rev-vdW-DF2 gives one Al atom filling a single Si vacancy 3.0 Å beneath the Co/Si-terminated (100) facet of CoSi (remark: this method missed its lab check on pure metals; the clean slab may be magnetic) an E_f(Al_Si) with respect to solid Al and Si of 0.06 eV.
rev-vdW-DF2 predicts that O substituting for one Ru atom at a depth of 2.2 Å in Ru/Si-terminated RuSi(110) (CsCl structure) (off-site relaxation of O) (remark: this method missed its lab check on pure metals; metastable, as the impurity lies over 1 eV lower away from the site) has a formation energy of substitutional O on the Ru site relative to H₂O(g) − H₂(g) and Ru(s) of 3.15 eV and an energy change on moving the impurity to this site from an equivalent site 4.2 Å below the surface of -0.34 eV.
BEEF-vdW on rescaled rev-vdW-DF2 geometries gives a single Al_Si defect 4.4 Å beneath the Si-terminated t-MoSi₂(112) surface (remark: the same calculation in rev-vdW-DF2 missed its lab check on pure metals) an E_f(Al_Si) with respect to solid Al and Si of 0.17 eV.
r2SCAN+rVV10 on rescaled rev-vdW-DF2 geometries predicts that substitutional Sn at the W site 3.1 Å below the Si-terminated (112) surface of tetragonal WSi₂ (remark: the same calculation in rev-vdW-DF2 missed its lab check on pure metals; metastable, as a structure with a displaced host atom lies lower) has an energy change on replacing one tungsten atom with tin (source: solid α-tin, sink: solid tungsten) of 4.22 eV and an energy change on moving the impurity to this site from an equivalent site 5.1 Å below the surface of -0.71 eV.